With B2GP-PLYP-D3(BJ)//ωB97X-D3(BJ), we obtain for the gas-phase dissociative electron attachment e⁻ + Pt(MeCp)Me2 → PtMe2⁻ + MeCp (remark: not checked against measurements) a minimum energy thermochemically required for the reaction at 0 K of 1.62 eV.

With ωB97X-D3(BJ), we obtain for gaseous ScH2⁺ (singlet, cation of: scandium dihydride) (remark: a ground state's spin is unsure) a Sc partial atomic charge (Hirshfeld) of 1.27 e and a Hirshfeld (stockholder) charge of each H atom of -0.14 e.

Calculations on an O atom (neighbours Ga at 1.89 Å (which has 4 O), Zn at 1.98 Å (4 O), Zn at 2.07 Å (4 O), In at 2.24 Å (5 O); 3.23 Å from the defect) at an O vacancy (charge +2; the missing O was bonded to 1 In, 1 Ga and 1 Zn; nearest metals Zn at 2.0 Å, Ga at 2.3 Å, In at 2.5 Å, Ga at 3.1 Å and Ga at 3.3 Å) in amorphous InGaZnO4 with LAK ΔSCF on r2SCAN geometries (remark: not checked against measurements; a learned potential made the glass; without the cell's charged background, about 0.2 eV higher per unit of positive charge) yield a core-electron binding energy shift ΔCEBE of O 1s from the O mean in the defect-free film of 0.80 eV.

Calculations on polar Pca2₁ ZrO$_{2}$ containing Sc on 6.25% of cation sites together with compensating O-site vacancies on 1.56% of O sites (clamped to the polar phase's (001) plane at -3% biaxial strain, in its own lowest orientation, one quasi-random Zr30Sc2O63 cell) with r2SCAN+rVV10 yield an effective coordination number around Sc of 6.2, an average bond length of Sc of 2.129 Å, an effective coordination number around Zr of 6.7, an average bond length of Zr of 2.134 Å, an effective coordination number around O of 3.4 and an average bond length of O of 2.132 Å.

With PBE0-D3(BJ)/SMD//B3LYP-D4, we obtain for the aqueous cleavage of the Si-O bond of Si(OH)2F-OSiH3 (a cluster model of SiO2) by H3PO4 (3 further explicit waters, etchant at 1 mol/L, an alternative to the lowest path found, associative path) (remark: this method missed its lab check) an activation free energy at 25 °C (largest rise from the reactants or any earlier minimum) of 65.7 kJ mol⁻¹.

With ωB97M-V//ωB97X-D3(BJ), we obtain for electron-impact cracking of Ta(SH)$_{4}$ gas to Ta(SH)$_{3}$⁺ + SH + 2e⁻ (remark: not checked against measurements) a minimum energy thermochemically required for the reaction at 0 K of 10.79 eV.

With LAK on r2SCAN geometries, we obtain for an In atom (with a share of the trapped electrons; neighbours O at 2.08, 2.19 and 2.37 Å; nearest metal Ga at 2.71 Å; 2.96 Å from the defect) at an O vacancy holding one H (charge -1; as H on metal; the missing O was bonded to 1 In and 2 Ga; nearest metals Ga at 1.8 Å, Ga at 2.0 Å, Ga at 2.8 Å, In at 3.0 Å and Zn at 3.3 Å) in amorphous In-Ga-Zn oxide (In:Ga:Zn = 1:3:2) (remark: such values missed their lab check, which had only other elements; a learned potential made the glass; metals trap two of the electrons, and in HSE06 such forms are almost never as stable as charge +1; includes a lasting rearrangement of the glass; the sign means little, as η is near 1) a ¹¹⁵In nuclear quadrupole coupling constant (C_Q) of 412 MHz and an electric-field-gradient (EFG) asymmetry η of 0.95.

Calculations on As on Ga's site next to a vacancy of Ga in zinc-blende GaAs (space group F-43m) (in its lowest form at each charge) with HSE (remark: a charge isn't stable at this strain) yield an ε(-1/-2) − E$_{VBM}$ at ΔV/V = +1.5% (hydrostatic) of 1.193 eV and a thermodynamic transition level -1/-2 above the valence band edge for +2% biaxial strain on (001), in the most stable defect orientation of 1.038 eV.

With LDA, we obtain for a (111) superlattice of perovskite SrTiO3 and CaHfO3 (3 and 1 cation planes in turn, stress-free, space group R3, pseudocubic axes a ≤ b ≤ c, single domain at 0 K and fixed strain) (remark: the same calculation in r2SCAN+rVV10 missed its lab check; the cell is polar, so this may be a frozen ferroelectric's response; omits the quantum motion that keeps real SrTiO3 non-polar) a relative permittivity perpendicular to the layers, evaluated between ±1 MV/cm of 63.5, a polarization induced by 1 MV/cm (normal to the layers, in the stiffer sense) of 4.83 μC/cm², an energy density stored at 1 MV/cm (normal to the layers, in the stiffer sense) of 2.30 J/cm³, a polarization induced by 1 MV/cm (normal to the layers, in the softer sense) of 6.25 μC/cm² and an energy density stored at 1 MV/cm (normal to the layers, in the softer sense) of 3.28 J/cm³.

With ωB97M-V//ωB97X-D3(BJ), we obtain for gaseous Cp (name: cyclopentadienyl radical) a C(2p) character of the hole left by vertical ionisation of 99 % and a r$_{rms}$ of the orbital vacated on vertical ionisation of 1.6 Å.

With transition-state theory on RPBE//r2SCAN+rVV10, we obtain for the etch step (*N)2(*NH)SiCl + HF(g) + H2O(g) → (*N)2(*NH)SiF + HCl(g) + H2O(g) (HF replacing Cl, with H2O as the proton's relay) on β-Si$_{3}$N$_{4}$(0001) (NH$_{2}$: 6.0 nm⁻², NH: 6.0 nm⁻²) (1.50 nm² cell) (remark: r2SCAN+rVV10 missed its lab check on barriers) a log10 of the elementary-step rate constant in s⁻¹ from the adsorbed state at T = 25 °C of -11.3, a log10 of the elementary-step rate constant in s⁻¹ from the adsorbed state at T = 250 °C of -0.8 and a log10 of the elementary-step rate constant in s⁻¹ from the adsorbed state at T = 600 °C of 4.8.

With RPBE//rev-vdW-DF2, we obtain for Ti(NH)Cl* dissociation into TiCl* and NH* on the N/Ti-terminated TiN(100) surface (remark: this method puts whole depositions too far uphill) an energy change of the surface reaction, each species adsorbed on its own of 2.24 eV.

With r2SCAN+rVV10 on rescaled rev-vdW-DF2 geometries, we obtain for In in place of one Ru atom 2.3 Å below the stepped Ru(10-15) surface (remark: the same calculation in rev-vdW-DF2 missed its lab check on pure metals) an E$_{form}$(In_Ru) with respect to InH$_{3}$(g) − 3/2 H$_{2}$(g) and solid Ru of -1.28 eV and an impurity segregation energy, E(this site) − E(same site type 3.9 Å deep) of -0.02 eV.

Calculations on polar Pca2₁ HfO$_{2}$ containing Gd on 12.5% of cation sites together with compensating O-site vacancies on 3.12% of O sites ((001) film at +2% biaxial strain, one quasi-random Hf28Gd4O62 cell, single domain, axis 1 the long one and 3 along the polarization as counted from fluorite) with LDA (remark: not checked against measurements) yield an elastic stiffness C$_{11}$ of 300 GPa, an elastic stiffness C$_{22}$ of 356 GPa, an elastic stiffness C$_{33}$ of 347 GPa, an elastic stiffness C$_{23}$ of 119 GPa, an elastic stiffness C$_{13}$ of 107 GPa and an elastic stiffness C$_{12}$ of 108 GPa.

Calculations on PH* dissociation to H* and P* on the Si-terminated NiSi$_{2}$(111) surface with r2SCAN+rVV10//rev-vdW-DF2 (remark: the same calculation in rev-vdW-DF2 missed its lab check) yield an E$_{TS}$ − E$_{IS}$, with the adsorbed reactant as initial state of 0.16 eV.

With HSE06 on r2SCAN geometries, we obtain for a Ga atom (neighbours O at 1.84, 1.85 and 1.87 Å; H at 1.56 Å; nearest metal Ga at 2.96 Å; 1.56 Å from the defect) at an O vacancy holding two H (charge 0; as two H on metals; the missing O was bonded to 4 Ga; nearest metals Ga at 1.6 Å, Ga at 2.1 Å, Ga at 2.3 Å, Ga at 2.3 Å and Ga at 3.2 Å) in a-In-Ga-O (cation ratio In:Ga = 1:2) (remark: such values missed their lab check; a learned potential made the glass) a ⁷¹Ga C_Q of -16.5 MHz and an electric-field-gradient (EFG) asymmetry η of 0.45.

Calculations on a Zn atom (neighbours O at 1.96, 1.99, 2.01 and 2.04 Å; nearest metal Zn at 2.69 Å; 4.57 Å from the defect) at an O vacancy (charge +1; the missing O was bonded to 1 Ga and 2 Zn; nearest metals Zn at 1.4 Å, Ga at 1.8 Å, Zn at 3.0 Å, Zn at 3.3 Å and Ga at 3.4 Å) in amorphous Ga-Zn oxide (Ga:Zn = 1:2) with LAK on r2SCAN geometries (remark: not checked against measurements; a learned potential made the glass; the isotropic part lacks core polarization; this form is never the stable one in HSE06) yield a ⁶⁷Zn isotropic hf coupling of 20.3 MHz, a ⁶⁷Zn hyperfine coupling A$_{xx}$ (smallest-magnitude principal value) of 19.5 MHz, a principal value of A(⁶⁷Zn) with the second-largest magnitude of 19.7 MHz and a principal ⁶⁷Zn hyperfine coupling constant of largest magnitude of 21.5 MHz.

Calculations on one K atom on a free-standing graphene membrane with a F-terminated nanopore made by removing one six-membered ring, with 6 rim atoms bearing one F each with RPBE on r2SCAN+rVV10 geometries (remark: the same calculation in r2SCAN+rVV10 missed its lab check) yield a maximum binding energy over all sites, relative to the free atom (positive = bound) of 1.17 eV, a relative energy of the permeation transition state (reference: isolated atom) of 0.79 eV, an energy at the global minimum site vs. adatom on the pristine sheet of -0.28 eV and a saddle-point energy for permeation through the sheet, relative to an adatom on the pristine sheet of 1.68 eV.

With a collision-limit estimate on PBE0-D3(BJ), we obtain for the gas-phase reaction GaCl(NMe2)2 → GaCl(NMe2) + NMe2 (remark: not checked against measurements) a common logarithm of an upper bound on the high-pressure-limit rate constant in s⁻¹ at 200 °C of -12.0, a common logarithm of an upper bound on the high-pressure-limit rate constant in s⁻¹ at 300 °C of -6.5 and a common logarithm of an upper bound on the high-pressure-limit rate constant in s⁻¹ at 400 °C of -2.6.

Calculations on the gas-phase dissociation ZnEt(NEtMe) → ZnEt + NEtMe with B2GP-PLYP-D3(BJ)//ωB97X-D3(BJ) (remark: not checked against measurements) yield a ΔE$_{diss}$(0 K) of 2.96 eV.

With r2SCAN molecular dynamics, we obtain for the recoil ejection of OH from the surface of hydroxylated α-Al2O3(0001), with 15.3 bridging OH per nm² (kick along the outward normal to the group OH as a whole, which has 2 O-Al bonds to the surface and whose O lies 0.86 Å below the highest atom, 1.37 nm² cell at 0 K, one trajectory after a recoil of 8.56 eV) (remark: the fragment may still share charge with the slab where its flight was stopped) a largest displacement of any substrate atom when the OH fragment breaks free of the surface of 1.39 Å.

With transition-state theory on r2SCAN+rVV10, we obtain for H2 adsorbed on a full inhibitor layer of hexafluoroacetylacetone (enol) (bound by Hhfac → C5HO2F6* + ½ H2; 2.6 per nm²) on bare (110) face of molybdenum (1.54 nm² cell) (remark: this method missed its lab check on layers' densities and losses) an Arrhenius activation energy of molecular desorption at 250 °C of 0.42 eV, a log10 of the pre-exponential factor for molecular desorption in s⁻¹ at 250 °C of 15.2, a log10 of the first-order rate constant for molecular desorption in s⁻¹ at 150 °C of 10.2, a log10 of the first-order rate constant for molecular desorption in s⁻¹ at 250 °C of 11.1, a log10 of the first-order rate constant for molecular desorption in s⁻¹ at 350 °C of 11.8 and a log10 of the first-order rate constant for molecular desorption in s⁻¹ at 450 °C of 12.2.

Calculations on gaseous SnH2I (name: dihydridoiodotin) with CCSD(T)//ωB97X-D3(BJ) (remark: not checked against measurements) yield a first vertical ionization energy of 8.21 eV, an adiabatic ionisation potential (AIP) of 7.53 eV and an AEA of 2.71 eV.

Calculations on gaseous ZrCpBr (name: bromo(cyclopentadienyl)zirconium) with PBE0-D3(BJ)//ωB97X-D3(BJ) (remark: not checked against measurements; a ground state's spin is unsure) yield an AEA of 0.91 eV and a vertical photodetachment energy of the anion of 0.95 eV.

With r2SCAN-D4/SMD//B3LYP-D4, we obtain for the aqueous cleavage of the Si-O bond of Si(OSiH3)(OH)2-OSiH3 (a cluster model of SiO2) by water (helped by H2PO4⁻) (3 further explicit waters, etchant at 1 mol/L, associative path) (remark: this method missed its lab check; the change with temperature is unreliable) a log10 of the reaction rate per bond in 1/s from the Eyring equation at 80 °C with 1 M etchant of 2.9 and a log10 of the reaction rate per bond in 1/s from the Eyring equation at 160 °C with 1 M etchant of 2.8.

With HSE, we obtain for Bi on Hf's site in monoclinic HfO2 (space group P21/c) (net spin 1 μB at charge 0 and 0 μB at charge -1) (remark: one charge is never the lowest (negative U); such values missed their lab check) a structural relaxation energy of the q = 0 state from the atomic positions of the q = -1 state of 0.88 eV, a S (q = 0, from the q = -1 geometry) of 15, an effective harmonic phonon energy of the q = 0 potential energy curve in the 0/-1 configuration coordinate diagram of 51 meV, a structural relaxation energy of the q = -1 state from the atomic positions of the q = 0 state of 0.96 eV, a S (q = -1, from the q = 0 geometry) of 17 and an effective harmonic phonon energy of the q = -1 potential energy curve in the 0/-1 configuration coordinate diagram of 52 meV.

Calculations on the gas-phase oxidative addition Pt(CH3)2(CO)2 + SiH4 → PtH(SiH3)(CH3)2(CO)2 with transition-state theory with Eckart tunneling on ωB97M-V//ωB97X-D3(BJ) (remark: this method missed its lab check on rates; may be far slower at low pressure) yield a common logarithm of the high-pressure limiting rate coefficient in cm³ molecule⁻¹ s⁻¹ at 100 °C of -25.9, a common logarithm of the high-pressure limiting rate coefficient in cm³ molecule⁻¹ s⁻¹ at 200 °C of -23.2, a common logarithm of the high-pressure limiting rate coefficient in cm³ molecule⁻¹ s⁻¹ at 300 °C of -21.5 and a common logarithm of the high-pressure limiting rate coefficient in cm³ molecule⁻¹ s⁻¹ at 400 °C of -20.2.

Calculations on a single Mg atom on free-standing graphene with an O-doped divacancy (4 rim C atoms replaced by O) with RPBE on r2SCAN+rVV10 geometries (remark: the same calculation in r2SCAN+rVV10 missed its lab check) yield a maximum binding energy over all sites, relative to the free atom (positive = bound) of -0.24 eV and an energy at the global minimum site vs. adatom on the pristine sheet of 0.19 eV.

Calculations on gaseous GeCl3(O2CH)⁺ (doublet, cation of: trichloro(formato)germane) with ωB97X-D3(BJ) yield a highest Cl Hirshfeld spin population of 0.31 and a Hirshfeld spin population on the formato ligand of 0.68.

With PBEsol + defect scattering theory, we obtain for Mg on Ag's site in Ag (space group Fm-3m) a dilute-limit defect resistivity per at.% of 0.519 μΩ cm per at.%.

Calculations on H at the Rh(111)/bcc Ta(110) coincidence interface (one solute atom per 0.75 nm², matched at 6:5 surface cells, rotated by 19.5°, Ta strained by -0.4% and -2.4%) with r²SCAN (remark: not checked against measurements; an idealized interface, with no sites tried inside the Ta; the host has moments that may be an artifact; the conductor would break within itself first) yield a free-surface segregation energy from an interstitial site in bulk Rh (negative if bound) (solute on the Ta fracture surface) of -1.35 eV.

Calculations on the reaction Ru(EtCp)2 → Ru(EtCp)* + EtCp* (Ru(EtCp)2 = bis(ethylcyclopentadienyl)ruthenium) at a full inhibitor layer of trichloro(propyl)silane (bound by Si(nPr)Cl3 → SiC3H7Cl2* + Cl*; 2.0 per nm²), less one molecule per cell, on bare (111) face of copper (1.48 nm² cell, gas at 10 Pa) with transition-state theory on r2SCAN+rVV10 (remark: not checked against measurements; an unconfirmed saddle; the inhibitors move aside, over an unknown barrier; the product can fall back, so it assumes a further step that takes 1 s; with estimated vibrations) yield a log10 of the net rate per site in s⁻¹ at 150 °C, for this reaction in the absence of competing ones of -6.3, a log10 of the net rate per site in s⁻¹ at 250 °C, for this reaction in the absence of competing ones of -7.3 and a log10 of the net rate per site in s⁻¹ at 350 °C, for this reaction in the absence of competing ones of -8.2.